Relaxed structures from a DFT study of atomic I adsorbed on Si-terminated NiSi2(111) precovered with 8.7 Cl per nm²

They can include metastable forms and reference structures, such as a clean host or a free molecule. Learned potentials proposed many of the starting structures, and made any amorphous part.

A slab (Cl10INi36Si72), relaxed in rev-vdW-DF2 with the first 54 atoms held:
119
Lattice="11.5344 0 0 -5.7672 9.9891 0 0 0 27.5" pbc="T T F"
Si 0 2.22 6
Si 3.845 2.22 6
Si 7.69 2.22 6
Si -1.922 5.55 6
Si 1.922 5.55 6
Si 5.767 5.55 6
Si -3.845 8.879 6
Si 0 8.879 6
Si 3.845 8.879 6
Ni 1.922 1.11 6.785
Ni 5.767 1.11 6.785
Ni 9.612 1.11 6.785
Ni 0 4.44 6.785
Ni 3.845 4.44 6.785
Ni 7.69 4.44 6.785
Ni -1.922 7.769 6.785
Ni 1.922 7.769 6.785
Ni 5.767 7.769 6.785
Si 0 0 7.57
Si 3.845 0 7.57
Si 7.69 0 7.57
Si -1.922 3.33 7.57
Si 1.922 3.33 7.57
Si 5.767 3.33 7.57
Si -3.845 6.659 7.57
Si 0 6.659 7.57
Si 3.845 6.659 7.57
Si 1.922 1.11 9.139
Si 5.767 1.11 9.139
Si 9.612 1.11 9.139
Si 0 4.44 9.139
Si 3.845 4.44 9.139
Si 7.69 4.44 9.139
Si -1.922 7.769 9.139
Si 1.922 7.769 9.139
Si 5.767 7.769 9.139
Ni 0 0 9.924
Ni 3.845 0 9.924
Ni 7.69 0 9.924
Ni -1.922 3.33 9.924
Ni 1.922 3.33 9.924
Ni 5.767 3.33 9.924
Ni -3.845 6.659 9.924
Ni 0 6.659 9.924
Ni 3.845 6.659 9.924
Si 0 2.22 10.709
Si 3.845 2.22 10.709
Si 7.69 2.22 10.709
Si -1.922 5.55 10.709
Si 1.922 5.55 10.709
Si 5.767 5.55 10.709
Si -3.845 8.879 10.709
Si 0 8.879 10.709
Si 3.845 8.879 10.709
Si 7.714 0.002 12.292
Si -1.899 3.332 12.272
Si 1.938 3.304 12.278
Si 5.778 3.312 12.29
Si -3.815 6.645 12.308
Si 0.048 6.645 12.287
Si 3.868 6.635 12.308
Si -5.736 9.987 12.289
Si -1.893 9.986 12.294
Ni 0.003 2.212 13.02
Ni 3.852 2.206 13.039
Ni 7.712 2.222 13.029
Ni -1.863 5.551 13.003
Ni -3.807 8.89 13.049
Ni 0.036 8.88 13.043
Ni 1.954 5.5 13.065
Ni 5.785 5.509 13.072
Ni 3.867 8.887 13.057
Si 5.782 1.125 13.833
Si 1.943 7.728 13.773
Si -1.887 7.763 13.841
Si 5.806 7.758 13.754
Si 1.922 1.129 13.909
Si 9.631 1.119 13.886
Si 0.036 4.405 13.936
Si 3.87 4.393 13.935
Si 7.757 4.434 13.855
Si -0.044 2.199 15.407
Si 7.773 2.214 15.438
Si -1.802 5.566 15.376
Si 3.846 2.188 15.482
Si 1.968 5.414 15.525
Si 5.909 5.499 15.53
Si 0.046 8.847 15.49
Si 3.895 8.816 15.494
Si -3.756 8.891 15.506
Ni 1.962 7.667 15.993
Ni 5.865 7.732 15.973
Ni 5.806 1.101 16.069
Ni 7.885 4.448 16.123
Ni -1.85 7.749 16.111
Ni 9.623 0.984 16.165
Ni 1.897 1.132 16.189
Ni 4.023 4.409 16.212
Ni 0.013 4.363 16.275
Si 3.945 6.687 16.861
Si -5.685 9.87 16.935
Si 1.881 9.855 16.889
Si 6.03 3.277 16.97
Si 0.07 6.622 16.993
Si -3.762 6.663 16.951
Si -1.889 9.987 17.015
Si 1.355 2.948 17.611
Si -1.893 4.015 17.585
Cl 9.498 1.97 18.224
Cl 3.196 3.884 18.273
Cl 3.929 6.872 18.921
Cl 6.231 3.262 19.042
Cl 0.45 6.732 19.025
Cl 7.358 6.838 18.967
Cl 5.727 9.623 18.982
Cl 1.795 9.702 18.954
I 3.851 0.049 19.488
Cl -1.957 4.721 19.532
Cl 0.789 2.692 19.61

A slab (Cl10INi36Si72), relaxed in rev-vdW-DF2 with the first 54 atoms held:
119
Lattice="11.5344 0 0 -5.7672 9.9891 0 0 0 27.5" pbc="T T F"
Si 0 2.22 6
Si 3.845 2.22 6
Si 7.69 2.22 6
Si -1.922 5.55 6
Si 1.922 5.55 6
Si 5.767 5.55 6
Si -3.845 8.879 6
Si 0 8.879 6
Si 3.845 8.879 6
Ni 1.922 1.11 6.785
Ni 5.767 1.11 6.785
Ni 9.612 1.11 6.785
Ni 0 4.44 6.785
Ni 3.845 4.44 6.785
Ni 7.69 4.44 6.785
Ni -1.922 7.769 6.785
Ni 1.922 7.769 6.785
Ni 5.767 7.769 6.785
Si 0 0 7.57
Si 3.845 0 7.57
Si 7.69 0 7.57
Si -1.922 3.33 7.57
Si 1.922 3.33 7.57
Si 5.767 3.33 7.57
Si -3.845 6.659 7.57
Si 0 6.659 7.57
Si 3.845 6.659 7.57
Si 1.922 1.11 9.139
Si 5.767 1.11 9.139
Si 9.612 1.11 9.139
Si 0 4.44 9.139
Si 3.845 4.44 9.139
Si 7.69 4.44 9.139
Si -1.922 7.769 9.139
Si 1.922 7.769 9.139
Si 5.767 7.769 9.139
Ni 0 0 9.924
Ni 3.845 0 9.924
Ni 7.69 0 9.924
Ni -1.922 3.33 9.924
Ni 1.922 3.33 9.924
Ni 5.767 3.33 9.924
Ni -3.845 6.659 9.924
Ni 0 6.659 9.924
Ni 3.845 6.659 9.924
Si 0 2.22 10.709
Si 3.845 2.22 10.709
Si 7.69 2.22 10.709
Si -1.922 5.55 10.709
Si 1.922 5.55 10.709
Si 5.767 5.55 10.709
Si -3.845 8.879 10.709
Si 0 8.879 10.709
Si 3.845 8.879 10.709
Si 0.022 0.001 12.27
Si -1.895 3.313 12.307
Si 1.966 3.316 12.288
Si 5.791 3.304 12.309
Si -3.814 6.655 12.288
Si 0.031 6.657 12.294
Si 3.871 6.663 12.293
Si -1.907 9.962 12.278
Si 1.934 9.97 12.29
Ni 0.053 2.216 13.005
Ni -1.884 5.559 13.045
Ni 1.962 5.553 13.044
Ni -3.843 8.869 13.017
Ni 0.008 8.866 13.039
Ni 3.868 8.884 13.033
Ni 3.872 2.17 13.06
Ni 7.709 2.177 13.075
Ni 5.791 5.556 13.057
Si 0.037 4.432 13.832
Si 3.867 4.397 13.772
Si 7.73 4.427 13.755
Si 1.938 7.787 13.837
Si 1.954 1.073 13.932
Si 5.791 1.065 13.934
Si 9.678 1.102 13.874
Si -1.923 7.788 13.905
Si 5.785 7.777 13.888
Si 0.112 2.233 15.38
Si -3.89 8.854 15.398
Si 3.925 8.875 15.448
Si 3.884 2.086 15.515
Si 7.83 2.163 15.537
Si 1.979 5.518 15.491
Si 5.829 5.485 15.493
Si -1.828 5.558 15.5
Si 0.002 8.851 15.485
Ni 3.895 4.336 15.992
Ni 7.798 4.397 15.975
Ni 0.083 4.418 16.095
Ni 1.961 7.761 16.073
Ni 5.936 1.084 16.21
Ni 9.803 1.116 16.154
Ni 5.782 7.639 16.168
Ni -1.948 7.788 16.181
Ni 1.928 1.026 16.268
Si 5.877 3.36 16.862
Si -3.754 6.533 16.937
Si 3.807 6.524 16.889
Si -1.827 3.342 16.957
Si 1.996 3.289 16.983
Si 0.031 6.654 16.998
Si 2.176 9.936 17.007
Si 0.043 0.677 17.593
Si -2.511 9.586 17.609
Cl 5.676 8.617 18.23
Cl 5.061 0.596 18.251
Cl 5.894 3.54 18.923
Cl 2.386 3.413 19.012
Cl 9.388 3.575 18.983
Cl 7.671 6.284 18.985
Cl 3.702 6.36 18.952
Cl 0.016 6.67 19.073
Cl 0.028 1.384 19.539
I 2.346 9.885 19.491
Cl -3.028 9.309 19.62

A slab (Cl10INi36Si72), relaxed in rev-vdW-DF2 with the first 54 atoms held:
119
Lattice="11.5344 0 0 -5.7672 9.9891 0 0 0 27.5" pbc="T T F"
Si 0 2.22 6
Si 3.845 2.22 6
Si 7.69 2.22 6
Si -1.922 5.55 6
Si 1.922 5.55 6
Si 5.767 5.55 6
Si -3.845 8.879 6
Si 0 8.879 6
Si 3.845 8.879 6
Ni 1.922 1.11 6.785
Ni 5.767 1.11 6.785
Ni 9.612 1.11 6.785
Ni 0 4.44 6.785
Ni 3.845 4.44 6.785
Ni 7.69 4.44 6.785
Ni -1.922 7.769 6.785
Ni 1.922 7.769 6.785
Ni 5.767 7.769 6.785
Si 0 0 7.57
Si 3.845 0 7.57
Si 7.69 0 7.57
Si -1.922 3.33 7.57
Si 1.922 3.33 7.57
Si 5.767 3.33 7.57
Si -3.845 6.659 7.57
Si 0 6.659 7.57
Si 3.845 6.659 7.57
Si 1.922 1.11 9.139
Si 5.767 1.11 9.139
Si 9.612 1.11 9.139
Si 0 4.44 9.139
Si 3.845 4.44 9.139
Si 7.69 4.44 9.139
Si -1.922 7.769 9.139
Si 1.922 7.769 9.139
Si 5.767 7.769 9.139
Ni 0 0 9.924
Ni 3.845 0 9.924
Ni 7.69 0 9.924
Ni -1.922 3.33 9.924
Ni 1.922 3.33 9.924
Ni 5.767 3.33 9.924
Ni -3.845 6.659 9.924
Ni 0 6.659 9.924
Ni 3.845 6.659 9.924
Si 0 2.22 10.709
Si 3.845 2.22 10.709
Si 7.69 2.22 10.709
Si -1.922 5.55 10.709
Si 1.922 5.55 10.709
Si 5.767 5.55 10.709
Si -3.845 8.879 10.709
Si 0 8.879 10.709
Si 3.845 8.879 10.709
Si -1.893 3.299 12.286
Si 1.95 3.319 12.323
Si 5.808 3.313 12.293
Si -3.813 6.644 12.288
Si 0.034 6.675 12.291
Si 3.865 6.65 12.285
Si 5.784 9.947 12.292
Si -1.886 9.986 12.288
Si 1.955 9.978 12.268
Ni 0.001 2.159 13.046
Ni 7.73 2.188 13.05
Ni -1.886 5.532 13.014
Ni 5.799 5.544 13.022
Ni -3.806 8.85 13.029
Ni 0.042 8.903 13.037
Ni 3.91 2.206 13.056
Ni 1.941 5.58 13.067
Ni 3.847 8.854 13.054
Si 1.967 1.085 13.773
Si 0.029 4.407 13.762
Si 3.877 4.441 13.797
Si 7.715 4.412 13.776
Si -1.858 7.765 13.81
Si 5.779 7.769 13.819
Si 9.623 1.058 13.926
Si 5.827 1.104 13.953
Si 1.934 7.788 13.952
Si -1.884 5.513 15.428
Si 0.08 8.918 15.449
Si 0.098 2.12 15.493
Si 3.953 2.222 15.516
Si 7.773 2.182 15.47
Si 1.928 5.539 15.535
Si 5.805 5.557 15.462
Si -3.741 8.816 15.465
Si 3.855 8.836 15.497
Ni 2.066 1.06 16.002
Ni 0.037 4.327 15.988
Ni 7.717 4.436 16.006
Ni 3.871 4.458 16.034
Ni -1.812 7.728 16.056
Ni 5.834 7.758 16.058
Ni 9.727 1.079 16.209
Ni 5.867 1.141 16.301
Ni 1.915 7.712 16.258
Si 1.99 3.278 16.884
Si -1.885 3.397 16.892
Si 5.799 3.426 16.927
Si -3.773 6.644 16.937
Si -5.543 9.93 16.923
Si -0.07 6.452 16.952
Si 3.943 6.619 16.991
Si -1.875 9.934 16.961
Si 6.872 0.588 18.247
Cl 9.037 0.64 18.333
Cl 1.24 8.467 18.44
Cl 9.39 3.589 18.944
Cl 2.029 3.203 18.955
Cl 5.749 3.763 18.966
Cl -0.104 5.952 18.979
Cl -3.732 6.701 19.006
Cl -2.029 9.822 19.034
Cl -5.356 9.987 18.994
I 4.003 6.75 19.471
Cl 6.586 0.994 20.264

A slab (Cl10INi36Si72), relaxed in rev-vdW-DF2 with the first 54 atoms held:
119
Lattice="11.5344 0 0 -5.7672 9.9891 0 0 0 27.5" pbc="T T F"
Si 0 2.22 6
Si 3.845 2.22 6
Si 7.69 2.22 6
Si -1.922 5.55 6
Si 1.922 5.55 6
Si 5.767 5.55 6
Si -3.845 8.879 6
Si 0 8.879 6
Si 3.845 8.879 6
Ni 1.922 1.11 6.785
Ni 5.767 1.11 6.785
Ni 9.612 1.11 6.785
Ni 0 4.44 6.785
Ni 3.845 4.44 6.785
Ni 7.69 4.44 6.785
Ni -1.922 7.769 6.785
Ni 1.922 7.769 6.785
Ni 5.767 7.769 6.785
Si 0 0 7.57
Si 3.845 0 7.57
Si 7.69 0 7.57
Si -1.922 3.33 7.57
Si 1.922 3.33 7.57
Si 5.767 3.33 7.57
Si -3.845 6.659 7.57
Si 0 6.659 7.57
Si 3.845 6.659 7.57
Si 1.922 1.11 9.139
Si 5.767 1.11 9.139
Si 9.612 1.11 9.139
Si 0 4.44 9.139
Si 3.845 4.44 9.139
Si 7.69 4.44 9.139
Si -1.922 7.769 9.139
Si 1.922 7.769 9.139
Si 5.767 7.769 9.139
Ni 0 0 9.924
Ni 3.845 0 9.924
Ni 7.69 0 9.924
Ni -1.922 3.33 9.924
Ni 1.922 3.33 9.924
Ni 5.767 3.33 9.924
Ni -3.845 6.659 9.924
Ni 0 6.659 9.924
Ni 3.845 6.659 9.924
Si 0 2.22 10.709
Si 3.845 2.22 10.709
Si 7.69 2.22 10.709
Si -1.922 5.55 10.709
Si 1.922 5.55 10.709
Si 5.767 5.55 10.709
Si -3.845 8.879 10.709
Si 0 8.879 10.709
Si 3.845 8.879 10.709
Si -1.893 3.304 12.306
Si 1.94 3.303 12.306
Si 5.79 3.304 12.284
Si -3.815 6.655 12.295
Si 0.027 6.668 12.288
Si 3.866 6.654 12.292
Si -5.742 9.952 12.299
Si -1.901 9.965 12.276
Si 1.95 9.965 12.275
Ni 3.876 2.185 13.004
Ni 7.706 2.187 13.005
Ni 5.794 5.545 13.034
Ni 0.027 8.884 13.046
Ni 0.023 2.162 13.065
Ni -1.891 5.563 13.051
Ni 1.945 5.563 13.051
Ni -3.805 8.858 13.054
Ni 3.859 8.857 13.05
Si 0.026 4.409 13.753
Si 3.87 4.406 13.776
Si 7.715 4.408 13.773
Si 5.792 7.777 13.838
Si 1.968 1.067 13.908
Si 5.794 1.084 13.936
Si 9.617 1.067 13.906
Si -1.868 7.784 13.925
Si 1.924 7.784 13.926
Si 3.906 2.166 15.389
Si 7.705 2.168 15.388
Si -1.877 5.436 15.482
Si 1.96 5.434 15.481
Si 5.807 5.487 15.463
Si -3.756 8.824 15.51
Si 3.838 8.823 15.505
Si 0.04 8.886 15.474
Si 0.04 2.045 15.55
Ni 0.042 4.259 15.972
Ni 3.892 4.348 16.015
Ni 7.725 4.352 16.012
Ni 5.808 7.724 16.072
Ni 2.05 1.042 16.202
Ni 9.565 1.042 16.199
Ni -1.851 7.604 16.186
Ni 1.939 7.601 16.186
Ni 5.809 1.132 16.278
Si 1.972 3.266 16.941
Si 9.64 3.266 16.936
Si 0.043 6.373 16.896
Si 3.945 6.51 16.925
Si 7.673 6.515 16.919
Si 5.808 3.356 16.979
Si 5.804 9.919 17.028
Si 3.918 0.662 17.617
Si 7.698 0.66 17.616
Cl -1.775 8.603 18.241
Cl 1.86 8.601 18.239
Cl -1.732 3.541 18.974
Cl 1.804 3.536 18.979
Cl 5.815 3.784 18.992
Cl 0.044 6.223 18.968
Cl 3.985 6.46 18.997
Cl 7.634 6.465 18.991
I 5.805 9.921 19.499
Cl 3.939 1.278 19.607
Cl 7.681 1.272 19.607

A slab (Cl10Ni36Si72), relaxed in rev-vdW-DF2 with the first 54 atoms held:
118
Lattice="11.5344 0 0 -5.7672 9.9891 0 0 0 27.5" pbc="T T F"
Si 0 2.22 6
Si 3.845 2.22 6
Si 7.69 2.22 6
Si -1.922 5.55 6
Si 1.922 5.55 6
Si 5.767 5.55 6
Si -3.845 8.879 6
Si 0 8.879 6
Si 3.845 8.879 6
Ni 1.922 1.11 6.785
Ni 5.767 1.11 6.785
Ni 9.612 1.11 6.785
Ni 0 4.44 6.785
Ni 3.845 4.44 6.785
Ni 7.69 4.44 6.785
Ni -1.922 7.769 6.785
Ni 1.922 7.769 6.785
Ni 5.767 7.769 6.785
Si 0 0 7.57
Si 3.845 0 7.57
Si 7.69 0 7.57
Si -1.922 3.33 7.57
Si 1.922 3.33 7.57
Si 5.767 3.33 7.57
Si -3.845 6.659 7.57
Si 0 6.659 7.57
Si 3.845 6.659 7.57
Si 1.922 1.11 9.139
Si 5.767 1.11 9.139
Si 9.612 1.11 9.139
Si 0 4.44 9.139
Si 3.845 4.44 9.139
Si 7.69 4.44 9.139
Si -1.922 7.769 9.139
Si 1.922 7.769 9.139
Si 5.767 7.769 9.139
Ni 0 0 9.924
Ni 3.845 0 9.924
Ni 7.69 0 9.924
Ni -1.922 3.33 9.924
Ni 1.922 3.33 9.924
Ni 5.767 3.33 9.924
Ni -3.845 6.659 9.924
Ni 0 6.659 9.924
Ni 3.845 6.659 9.924
Si 0 2.22 10.709
Si 3.845 2.22 10.709
Si 7.69 2.22 10.709
Si -1.922 5.55 10.709
Si 1.922 5.55 10.709
Si 5.767 5.55 10.709
Si -3.845 8.879 10.709
Si 0 8.879 10.709
Si 3.845 8.879 10.709
Si 7.713 0 12.286
Si -1.901 3.327 12.276
Si 1.934 3.304 12.276
Si 5.776 3.311 12.286
Si -3.815 6.644 12.306
Si 0.044 6.645 12.282
Si 3.868 6.632 12.308
Si -5.734 9.983 12.287
Si -1.893 9.987 12.277
Ni 0.004 2.205 13.03
Ni 3.847 2.204 13.042
Ni 7.705 2.217 13.034
Ni -1.866 5.55 13.008
Ni 0.033 8.88 13.041
Ni 1.951 5.503 13.066
Ni 5.784 5.51 13.074
Ni -3.8 8.893 13.053
Ni 3.866 8.88 13.056
Si 5.778 1.125 13.847
Si 1.938 7.732 13.779
Si 5.81 7.759 13.756
Si 1.921 1.128 13.924
Si 9.624 1.113 13.89
Si 0.033 4.401 13.939
Si 3.868 4.393 13.937
Si 7.755 4.43 13.861
Si -1.883 7.761 13.851
Si -0.05 2.186 15.422
Si 7.774 2.212 15.443
Si -1.804 5.567 15.386
Si 3.835 2.194 15.46
Si 1.961 5.413 15.53
Si 5.907 5.495 15.533
Si 3.895 8.803 15.492
Si -3.75 8.892 15.481
Si 0.041 8.857 15.454
Ni 1.954 7.668 16
Ni 5.873 7.728 15.976
Ni 5.795 1.11 16.093
Ni 7.883 4.447 16.131
Ni -1.843 7.755 16.135
Ni 9.615 0.963 16.172
Ni 1.899 1.127 16.228
Ni 4.018 4.412 16.213
Ni 0.006 4.355 16.28
Si 3.946 6.686 16.863
Si 1.862 9.849 16.893
Si -5.687 9.855 16.939
Si 3.887 0.005 16.961
Si 6.027 3.286 16.975
Si 0.072 6.616 16.995
Si -3.763 6.666 16.954
Si 1.355 2.958 17.611
Si -1.901 3.999 17.591
Cl 9.492 1.948 18.227
Cl 3.198 3.888 18.276
Cl 3.931 6.889 18.922
Cl 0.436 6.708 19.034
Cl 7.428 6.879 18.982
Cl 5.746 9.627 18.991
Cl 1.673 9.739 18.96
Cl 6.216 3.263 19.051
Cl -1.965 4.679 19.548
Cl 0.8 2.68 19.609
